Calculated properties

the gas-phase abstraction Ir(cod)Cp + H → Ir(cyclo[CH2CH2CHCHCH2CHCHCH])Cp + H2 (cod: 1,5-cyclooctadiene) was studied in transition-state theory with Eckart tunneling on r2SCAN-D4//ωB97X-D3(BJ) (remark: not checked against measurements), where its log10(k∞/cm³ molecule⁻¹ s⁻¹) at 100 °C equals -9.2, its log10(k∞/cm³ molecule⁻¹ s⁻¹) at 200 °C equals -9.4, its log10(k∞/cm³ molecule⁻¹ s⁻¹) at 300 °C equals -9.6 and its log10(k∞/cm³ molecule⁻¹ s⁻¹) at 400 °C equals -9.6.
An O atom (bonded to 2 Ga and 1 Zn; 3.23 Å from the defect) at interstitial H (charge +1; as a hydroxyl; nearest metals Zn at 2.5 Å, Ga at 2.5 Å, Ga at 2.6 Å, Zn at 2.6 Å and Ga at 2.7 Å) in a-In–Ga–Zn–O with cation ratio In:Ga:Zn = 1:4:1 was studied in r²SCAN (remark: such values missed their lab check; a learned potential made the glass), where its ¹⁷O quadrupole coupling C_Q (eQV_zz/h) equals -3.59 MHz and its η (EFG) equals 0.89.
The etch step PF3(g) → F (on 1 Si) + PF2 (on 1 Ge) (PF3 breaking its P-F bond) on clean Si0.5Ge0.5(100)-p(2×2) with buckled dimers (cell area 1.22 nm²) was studied in r2SCAN+rVV10 (remark: one random arrangement of the alloy), where its fluorine–phosphorus separation in the transition state for the bond that breaks equals 1.71 Å.
AlN:Be,Ge (4.17 and 4.17 cat%, respectively), layered hexagonal structure with the layers fixed flat (zero pressure, one Al44Be2Ge2N48 SQS) was studied in r²SCAN (remark: not checked against measurements), where its a lattice parameter equals 3.274 Å and its cell parameter c equals 4.176 Å.
A Ge atom occupying a B lattice site in cubic BAs (total magnetic moment 0 μB for q = +1 and 1 μB for q = 0) was studied in r²SCAN (remark: one charge would lose its carrier to a band), where its total mass-weighted distortion ΔQ (+1/0) equals 0.34 amu^½ Å and its largest shift in atomic position between the relaxed +1 and 0 charge states equals 0.02 Å.
Pd in Fm-3m (in tension along [100], other stresses relaxed) was studied in r²SCAN (remark: a lower, probably false magnetic state was set aside), where its initial modulus of elasticity equals 65 GPa.
Within HSE06, an Au interstitial defect in 4H-SiC in P63mc, no. 186 (4H polytype, charge 0, spin 1/2, about C1 symmetry, nucleus: C with 4 Si at 1.83 to 1.90 Å, 1.83 Å from the atom with the most spin) (remark: this charge is never the stable one) is found to have a ¹³C hyperfine A-tensor eigenvalue closest to zero of 26.4 MHz, a ¹³C hyperfine principal value A2 (intermediate in magnitude) of 26.8 MHz, a principal ¹³C hyperfine coupling constant of largest magnitude of 39.3 MHz and a core-polarization contribution to the ¹³C isotropic hyperfine coupling constant of -3.21 MHz.
Within G0W0@ωB97X-D3(BJ)//ωB97X-D3(BJ), gaseous NiOI (name: iodooxonickel) (remark: not checked against measurements) is found to have a binding energy of occupied level 19, counted from the highest, with levels of like energy grouped of 28.2 eV and a binding energy of occupied level 20, counted from the highest, with levels of like energy grouped of 31.0 eV.
Within RPBE//rev-vdW-DF2, the reaction SiHCl3* → SiHCl2* + Cl* on Si-terminated PtSi(011) (axes b < a < c) precovered with 3.8 CH3 per nm² (supercell area of 1.58 nm²) (remark: the saddle is mainly another motion than the bond's breaking) is found to have an ETS − E(separately adsorbed products) of 1.98 eV and a saddle-point energy with respect to the gaseous reactant of 1.01 eV.
Within PBEsol on rescaled r2SCAN geometries, cleavage on the (111) plane of LiF in Fm-3m (cut between atomic planes 1.15 Å apart, with Li outermost on one side and F on the other) (remark: not checked against measurements; may be of another magnetic state; a lower structure may be missing; may depend on the slab's thickness) is found to have a Griffith work of fracture after relaxation in a 1×1 in-plane cell (both fracture surfaces together) of 8.67 J m⁻².
Pd at an Ru site in a-Ru37Ta37N26 (average over sites) was studied in RPBE on r2SCAN geometries (remark: not checked against measurements; a learned potential made the glass; only 2 sites gave a value; sites were chosen for an easy hop of the host's atom), where its binding energy of the solute–V_Ru pair at neighbouring sites (positive = bound) equals 0.03 eV.
Ag interstitial in amorphous SiOCN with an H content of 11% (in the 0 charge state, mean over the most stable site of each cell) was studied in DD-PBE0 on r2SCAN geometries (remark: not checked against measurements; the glass is a bond-switching model), where its insertion energy relative to an isolated Ag atom equals -0.19 eV.